At the HSE06 on r2SCAN geometries level, an extra Be atom in amorphous SiO2 (charge 0, mean over cells' lowest sites) (remark: not checked against measurements; a learned potential made the glass) shows a solution energy with a gas-phase Be atom as reference of -3.42 eV.
At the RPBE on rescaled r2SCAN geometries level, O$_{\mathrm{i}}$ in ruthenium aluminide in #221 (most stable site, O next to 2 Al and 4 Ru, O taken from H2O with release of H2) (remark: not checked against measurements) shows a solution energy without ZPE correction of 2.09 eV and a heat of solution with the ZPE correction calculated in r2SCAN of 1.89 eV.
At the PBEsol on r2SCAN geometries level, Ag_i in amorphous Ta$_{75}$Si$_{25}$ (relaxed from the largest voids, mean over sites) (remark: not checked against measurements; a learned potential made the glass) shows an E$_{sol}$ (ref. bulk Ag) of 2.16 eV.
At the PBE0-D3(BJ) on r2SCAN+rVV10 geometries level, one N2 molecule in OSG network (SiCOH) of composition Si$_{27}$C$_{18}$O$_{45}$H$_{54}$ with 1.5 silicon atoms per CH3 group (at one cell's lowest site, centred 3.1 Å from the nearest atom of the undisturbed glass, closest contact N to H 2.91 Å) (remark: not checked against measurements; the glass is a bond-switching model) shows an incorporation energy relative to the isolated gas species (negative if bound) of -0.22 eV.
According to r²SCAN, Ag$_{\mathrm{Ti}}$ in pentatitanium trisilicide in #193 (the lowest of the inequivalent sites, rich limits set by the pure elements or spontaneous vacancies, ignoring other compounds) (remark: not checked against measurements) has an Ag impurity formation energy in the Ti-rich limit, referenced to bulk Ag of 2.04 eV and an Ag impurity formation energy in the Si-rich limit, referenced to bulk Ag of 0.74 eV.
According to r²SCAN, an extra Ir atom in amorphous HfO2 (charge +1, Fermi level at mid-gap, mean over cells' lowest sites) (remark: not checked against measurements; a learned potential made the glass; the glass settled further in some cells) has an E$_{sol}$ (ref. bulk Ir) of 2.74 eV and a solution energy with a gas-phase Ir atom as reference of -4.37 eV.
According to r2SCAN+rVV10, one NH3 molecule in hydrogenated amorphous silicon, with 10% H (modelled as H12Si108) (at one cell's lowest site, centred 2.64 Å from the nearest atom of the undisturbed glass, closest contact H to H 1.87 Å) (remark: not checked against measurements; a learned potential made the glass; bonds of the glass change; counted from a lower form of the glass) has an incorporation energy relative to the isolated gas species (negative if bound) of -1.24 eV and a change in zero-point energy on dissolution of 0.12 eV.
At the optB86b-vdW on r2SCAN geometries level, Mo$_{\mathrm{i}}$ in titanium disilicide in #70 (remark: not checked against measurements; it pushes an atom of Ti off its site) shows a dissolution energy of Mo, referenced to bulk Mo of 2.70 eV.
At the r2SCAN+rVV10 on rescaled r2SCAN geometries level, bromine trapped by the aluminum vacancy in nickel monoaluminide in #221 (Br next to 8 Ni and 6 Al, including the vacancy's formation, Br taken from HBr with release of H2, removed Al referred to the pure element) (remark: not checked against measurements) shows a solution energy without ZPE correction of 4.91 eV and a heat of solution with the ZPE correction calculated in r2SCAN of 4.90 eV.
At the PBE0-D3(BJ) on r2SCAN+rVV10 geometries level, one H2 molecule in Al$_2$SiO$_5$ glass (at one cell's lowest site, centred 2.48 Å from the nearest atom of the undisturbed glass, closest contact H to O 2.30 Å) (remark: not checked against measurements; a learned potential made the glass; bonds of the glass change; counted from a lower form of the glass) shows an incorporation energy relative to the isolated gas species (negative if bound) of 0.00 eV.
According to r2SCAN+rVV10 on rescaled r2SCAN geometries, oxygen trapped by the silicon vacancy in trimolybdenum silicide in #223 (O next to 4 Mo, one Mo atom moved from its own site to a site of Si, including the vacancy's formation, O taken from H2O with release of H2, removed Si referred to the pure element) (remark: not checked against measurements) has a solution energy without ZPE correction of 4.61 eV and a heat of solution with the ZPE correction calculated in r2SCAN of 4.40 eV.
According to r²SCAN, Si$_{\mathrm{Cu}}$ in copper dialuminide in #140 (remark: not checked against measurements) has a solution energy of Si relative to bulk Si and bulk Cu of 0.95 eV.
At the PBEsol on r2SCAN geometries level, interstitial Al in TiTaN2 in I41/amd (an ordered alloy) (remark: not checked against measurements) shows a dissolution energy of Al, referenced to bulk Al of 8.29 eV.
According to rev-vdW-DF2 on r2SCAN+rVV10 geometries, one H2 molecule in SiO$_2$ glass (at one cell's lowest site, centred 3.04 Å from the nearest atom of the undisturbed glass, closest contact H to O 2.75 Å) (remark: not checked against measurements; a learned potential made the glass) has an incorporation energy relative to the isolated gas species (negative if bound) of -0.15 eV.
According to r²SCAN, Cu$_{\mathrm{W}}$ in ditungsten nitride in #141 (remark: not checked against measurements; the host's order may not be its lowest; the ideal crystal is unstable in this method) has a solution energy of Cu relative to bulk Cu and bulk W of 0.41 eV.
According to rev-vdW-DF2 on r2SCAN+rVV10 geometries, one CO2 molecule in amorphous Si$_{42}$C$_{10}$O$_{64}$ cell representing H-free SiOC with 9 at.% C (at one cell's lowest site, centred 2.9 Å from the nearest atom of the undisturbed glass, closest contact C to O 2.88 Å) (remark: not checked against measurements; the glass is a bond-switching model; for the intact gas, which may also react with the glass) has an incorporation energy relative to the isolated gas species (negative if bound) of -0.46 eV.
At the RPBE on rescaled r2SCAN geometries level, interstitial H in W2C in P-31m (most stable site, H taken from H2 gas) (remark: not checked against measurements) shows a solution energy without ZPE correction of 0.74 eV and a heat of solution with the ZPE correction calculated in r2SCAN of 0.71 eV.
According to PBEsol on rescaled r2SCAN geometries, N bound to a monovacancy in hafnium in #194 (N next to 5 Hf, including the vacancy's formation, N taken from NH3 with release of H2) (remark: not checked against measurements; a site further from the vacancy may bind it more) has a solution energy without ZPE correction of -0.01 eV and a heat of solution with the ZPE correction calculated in r2SCAN of -0.43 eV.
At the r2SCAN+rVV10 on r2SCAN geometries level, an added lithium atom in sp²-hybridized amorphous BN (charge +1, Fermi level at mid-gap, mean over cells' lowest sites) (remark: not checked against measurements; the glass is a bond-switching model; the glass settled further in some cells) shows an E$_{sol}$ (ref. bulk Li) of -1.71 eV and a solution energy with a gas-phase Li atom as reference of -3.33 eV.
At the DD-PBE0 on r2SCAN geometries level, an interstitial Mo solute atom in hydrogenated amorphous silicon carbonitride SiCN:H (39% H) (charge +2, Fermi level at mid-gap, mean over cells' lowest sites) (remark: not checked against measurements; the glass is a bond-switching model; the glass settled further in some cells) shows a solution energy with a gas-phase Mo atom as reference of -0.41 eV.
At the optB86b-vdW on r2SCAN geometries level, Ge$_{\mathrm{Mo}}$ in molybdenum disilicide in #139 (remark: not checked against measurements; may not be converged with the cell's size) shows a solution energy of Ge relative to bulk Ge and bulk Mo of 5.44 eV.
According to r²SCAN, Ag$_{\mathrm{W}}$ in tungsten mononitride in #221 (remark: not checked against measurements) has a solution energy of Ag relative to bulk Ag and bulk W of 4.65 eV.
At the r2SCAN+rVV10 on rescaled r2SCAN geometries level, F$_{\mathrm{i}}$ in dinickel silicide in #62 (most stable site, F next to 1 Si and 3 Ni, F taken from F2 gas) (remark: not checked against measurements) shows a solution energy without ZPE correction of 1.03 eV and a heat of solution with the ZPE correction calculated in r2SCAN of 1.06 eV.
At the PBEsol on rescaled r2SCAN geometries level, Cl$_{\mathrm{i}}$ in ruthenium monosilicide in #221 (most stable site, Cl next to 2 Si and 4 Ru, Cl taken from HCl with release of H2) (remark: not checked against measurements; the small cell strains the interstitial, raising its energy) shows a solution energy without ZPE correction of 9.39 eV and a heat of solution with the ZPE correction calculated in r2SCAN of 9.40 eV.
At the RPBE on r2SCAN geometries level, Ti$_{\mathrm{Sc}}$ in scandium trialuminide in #221 (rich limits set by the pure elements or spontaneous vacancies, ignoring other compounds) (remark: not checked against measurements) shows a Ti impurity formation energy in the Al-rich limit, referenced to bulk Ti of -1.41 eV and a Ti impurity formation energy in the Sc-rich limit, referenced to bulk Ti of 0.33 eV.
At the RPBE on r2SCAN geometries level, Co$_{\mathrm{i}}$ in zirconium diboride in #191 (remark: not checked against measurements; may not be converged with the cell's size; it pushes an atom of B off its site) shows a dissolution energy of Co, referenced to bulk Co of 6.01 eV.
At the PBEsol on rescaled r2SCAN geometries level, boron trapped by the titanium vacancy in titanium nitride in #225 (B next to 3 N, including the vacancy's formation, B taken from α-rhombohedral B, removed Ti referred to the pure element) (remark: not checked against measurements) shows a solution energy without ZPE correction of 4.48 eV.
According to r²SCAN, an extra Ga atom in organosilicate glass (SiCOH) with one methyl group to each Si (charge +1, Fermi level at mid-gap, mean over cells' lowest sites) (remark: not checked against measurements; the glass is a bond-switching model) has an E$_{sol}$ (ref. bulk Ga) of 1.65 eV and a solution energy with a gas-phase Ga atom as reference of -1.18 eV.
At the RPBE on r2SCAN geometries level, Pt$_{\mathrm{Hf}}$ in hafnium nitride in #225 (remark: not checked against measurements) shows a solution energy of Pt relative to bulk Pt and bulk Hf of 4.37 eV.
According to PBEsol on r2SCAN geometries, Ag_i in amorphous MoN (relaxed from the largest voids, mean over sites) (remark: not checked against measurements; a learned potential made the glass) has an E$_{sol}$ (ref. bulk Ag) of 1.90 eV.
At the RPBE on r2SCAN geometries level, Cu_i in amorphous MoN (relaxed from the largest voids, mean over sites) (remark: not checked against measurements; a learned potential made the glass) shows an E$_{sol}$ (ref. bulk Cu) of 1.11 eV.
According to r2SCAN on r2SCAN+rVV10 geometries, one Cl2 molecule in BPSG (Si$_{28}$B$_6$P$_4$O$_{75}$ model, Si:B:P = 14:3:2) (at one cell's lowest site, centred 2.91 Å from the nearest atom of the undisturbed glass, closest contact Cl to O 2.66 Å) (remark: not checked against measurements; the glass is a bond-switching model) has an incorporation energy relative to the isolated gas species (negative if bound) of -0.02 eV.